First-principles data

* Ga₂Ir [P4/mmm]: DFT-PBEsol computed bandgap energy 0.00 eV